DFT results

## Si0.5Ge0.5(100) slab with one Si-bound OH and one Ge-bound H per dimer, alternating between the two sides of the row, F atom (bonded to Si of the surface; one of 2 alike) of reacted F2 (split into 2 × F (on Si)), coverage 0.82 per nm²
r2SCAN ΔSCF on r2SCAN+rVV10 geometries results
remark: not checked against measurements; one random arrangement of the alloy; other products may be lower
F 1s BE shift (reference: F attached to F in F2 vapor): -6.09 eV
F 1s core-level shift in the initial-state approximation (referenced to F bonded to F in gas-phase F2): -3.46 eV
final-state term of the F 1s CLS (ref. F bound to F in gas-phase F2): -2.63 eV